formula	space group	case	measured	method	result
TiCrPt2O6	P31m, trigonal	-	-	r2SCAN+U	volume per atom 11 Å^3/atom
FeV2O4	Fd-3m	-	saturation moment per atom = 0.151 μB (spinel)	HSE06+D3	maximum local moment m_max 3.31 μ_B; magnetization 0.00 T; energetic preference for ferromagnetism over the lowest-lying alternative ordering -43 meV per magnetic atom
Au4PCl	P-3, trigonal	-	-	r2SCAN+rVV10	ΔE_f -0.1 eV/atom
Cu2BaS2	I4_1/amd, tetragonal	-	-	r²SCAN	magnetic moment 0.0 μB per atom
LaFe2Ge2	I4/mmm	(001) surface	-	r²SCAN	workfunction 2.1 eV
Mn4O8H3	P1, triclinic	-	-	r2SCAN+U	shear modulus of elasticity 85 GPa; Young's modulus (Y) 209 GPa
wurtzite cadmium oxide	-	-	-	the relaxation of a second structure type (r2SCAN)	theoretical Kohn–Sham gap of the NaCl-type polymorph relative to the original structure -0.08 eV; volume difference of the rock-salt polymorph relative to the original structure -19.8 %
OsCrSr2O6	I4/m, tetragonal	-	-	r2SCAN+U	ΔE_f -2.5 eV/atom
Ca3RhBi3	Cmce	-	-	r²SCAN	volume per atom 31 Å^3/atom
GaZnPd2Mn2	P4/mmm, tetragonal	-	-	r²SCAN	ΔE_f -0.4 eV/atom
ZnCo	P-6m2, hexagonal	-	-	r²SCAN	energetic preference for ferromagnetism over the lowest-lying alternative ordering 13 meV per magnetic atom
Fe4MnB2P	I4/mcm, tetragonal	-	-	r²SCAN	mass density 7.05 g cm⁻³; energy relative to competing phases 38 meV/atom; cohesion energy 5.03 eV/atom; Fermi-level density of states 0.58 per eV per atom